[PBE] AuInSe2 (space group R3m, #160), neutral gold antisite on the indium site (Au(In)), 28 atoms per supercell: near-Fermi-level density of states (DOS, window half-width ≈ 0.4 eV) = 0.206 states/eV per atom
[PBEsol] Sn3SiGe4 (space group P-43m): near-Fermi-level density of states (DOS, window half-width ≈ 0.4 eV) = 0.062 states/eV per atom, enthalpy of mixing ΔH_mix from the F-43m end members SiGe and SnGe = 28.61 meV per atom
[PBEsol] Ti2CN (space group P-1, #2): near-Fermi-level density of states (DOS, window half-width ≈ 0.4 eV) = 0.310 states/eV per atom
[r2SCAN] Fe3CoNi2 (space group Pmmm): near-Fermi-level density of states (DOS, window half-width ≈ 0.4 eV) = 0.785 states/eV per atom, spin polarisation of the electronic states near the Fermi level = -65.12 %, maximum local spin moment = 2.956 μB
[PBEsol] TaNbC2 (space group P4/mmm, #123), titanium atom occupying a tantalum lattice site (Ti(Ta)), doped with 25% titanium: near-Fermi-level density of states (DOS, window half-width ≈ 0.4 eV) = 0.337 states/eV per atom
[PBEsol] NiGa2S4, neutral S vacancy (4-fold site) in a sheet, 28-atom cell: near-Fermi-level density of states (DOS, window half-width ≈ 0.4 eV) = 0.367 states/eV per atom, spin polarisation of the electronic states near the Fermi level = -14.04 %, net magnetic moment of the simulation cell (spin only) = 2.633 μB, maximum local spin moment = 0.942 μB
[r2SCAN] MgRuN2 (space group R3m, #160), neutral magnesium vacancy (V(Mg)), 28 atoms per supercell: near-Fermi-level density of states (DOS, window half-width ≈ 0.4 eV) = 0.489 states/eV per atom
[PW91] AuSn2 (space group Pbca), neutral Sn-on-Au antisite, 24-atom cell: near-Fermi-level density of states (DOS, window half-width ≈ 0.4 eV) = 0.372 states/eV per atom
[revPBE] TiWAl6 (space group C2/m, #12), neutral hydrogen at an interstitial site (H(i)), 24 atoms per supercell: near-Fermi-level density of states (DOS, window half-width ≈ 0.4 eV) = 0.313 states/eV per atom
[PBE] La2Bi (space group I4/mmm, #139), tantalum atom occupying a lanthanum lattice site (Ta(La)) (5-fold site), 1 out of 20: near-Fermi-level density of states (DOS, window half-width ≈ 0.4 eV) = 1.141 states/eV per atom
[PBEsol] Li2Ga2SiGe (space group P-4m2, #115), neutral germanium antisite on the gallium site (Ge(Ga)), 24 atoms per supercell: near-Fermi-level density of states (DOS, window half-width ≈ 0.4 eV) = 0.181 states/eV per atom
[r2SCAN] α-WSi2, gallium atom occupying a silicon lattice site (Ga(Si)), doped with 25% gallium and biaxially strained by -0.5% in the (001) plane: near-Fermi-level density of states (DOS, window half-width ≈ 0.4 eV) = 0.271 states/eV per atom
[WC] Co3NiSi8 (space group Pm-3m, #221), neutral silicon vacancy (V(Si)), 24 atoms per supercell: near-Fermi-level density of states (DOS, window half-width ≈ 0.4 eV) = 0.380 states/eV per atom
[PBEsol] LaAl2Ge2 (space group P-3m1, #164), neutral germanium antisite on the aluminum site (Ge(Al)), (0001)-oriented, in-plane biaxial strain of -1.5%, supercell size 45 atoms: near-Fermi-level density of states (DOS, window half-width ≈ 0.4 eV) = 0.368 states/eV per atom
[WC] CuPd (space group R-3m, #166) (remark: doubtful): near-Fermi-level density of states (DOS, window half-width ≈ 0.4 eV) = 0.651 states/eV per atom
[AM05] WMoN2 (space group P63/mmc, #194): near-Fermi-level density of states (DOS, window half-width ≈ 0.4 eV) = 0.411 states/eV per atom
[r2SCAN+SOC] Au2CuSn3 (space group R-3c, #167): near-Fermi-level density of states (DOS, window half-width ≈ 0.4 eV) = 0.328 states/eV per atom
[PBEsol+SOC] HfZrMo4 (space group F-43m, #216), chromium atom occupying a molybdenum lattice site (Cr(Mo)), doped with 6.25% chromium: near-Fermi-level density of states (DOS, window half-width ≈ 0.4 eV) = 0.646 states/eV per atom
[PBEsol] HfNbVTiO8 (space group Pmmm, #47): near-Fermi-level density of states (DOS, window half-width ≈ 0.4 eV) = 0.386 states/eV per atom, spin polarisation of the electronic states near the Fermi level = 69.89 %
[PBEsol] CsTe2O6 (space group R-3m): near-Fermi-level density of states (DOS, window half-width ≈ 0.4 eV) = 0.029 states/eV per atom
[rSCAN] Co2PtPdSi2 (space group P-4m2, #115): near-Fermi-level density of states (DOS, window half-width ≈ 0.4 eV) = 0.459 states/eV per atom
[r2SCAN] TaSiC2 (space group P63mc, #186): near-Fermi-level density of states (DOS, window half-width ≈ 0.4 eV) = 0.321 states/eV per atom
[PBEsol] Zr6AlSn (space group Pm-3), Zn substituting for Al, 1 in 4: near-Fermi-level density of states (DOS, window half-width ≈ 0.4 eV) = 1.162 states/eV per atom
[PBE+D3(BJ)] TaWSSe3 (space group P3m1, #156), niobium atom occupying a tungsten lattice site (Nb(W)), doped with 11.1% niobium: near-Fermi-level density of states (DOS, window half-width ≈ 0.4 eV) = 0.406 states/eV per atom
[r2SCAN] Ag3In2Sn (space group P4/mmm), Li substituting for Ag (next to 4 Ag and 8 In), 16.7% Li: near-Fermi-level density of states (DOS, window half-width ≈ 0.4 eV) = 0.310 states/eV per atom
[PBEsol] Mg10InAs (space group Amm2, #38), neutral arsenic antisite on the magnesium site (As(Mg)) (site 1 of 7), 36 atoms per supercell: near-Fermi-level density of states (DOS, window half-width ≈ 0.4 eV) = 0.398 states/eV per atom
[PBEsol] RuO2 (space group P42/mnm, #136), niobium atom occupying a ruthenium lattice site (Nb(Ru)), 1 out of 8: near-Fermi-level density of states (DOS, window half-width ≈ 0.4 eV) = 0.636 states/eV per atom
[rev-vdW-DF2] SnSi5C4Ge2 (space group P1, #1): near-Fermi-level density of states (DOS, window half-width ≈ 0.4 eV) = 0.106 states/eV per atom
[PBEsol] Zr3CN (space group R-3), Hf substituting for Zr, 1 in 18: near-Fermi-level density of states (DOS, window half-width ≈ 0.4 eV) = 0.592 states/eV per atom
[LDA] cubic ZrN, carbon atom occupying a nitrogen lattice site (C(N)), 1 out of 16: near-Fermi-level density of states (DOS, window half-width ≈ 0.4 eV) = 0.309 states/eV per atom
[PBEsol+SOC] TiNb2CN2 (space group Imm2, #44): near-Fermi-level density of states (DOS, window half-width ≈ 0.4 eV) = 0.366 states/eV per atom
[GFN1-xTB (tight binding)] Ge3C (space group P63mc, #186), neutral germanium vacancy (V(Ge)) (next to 3 C), 32 atoms per supercell: near-Fermi-level density of states (DOS, window half-width ≈ 0.4 eV) = 0.161 states/eV per atom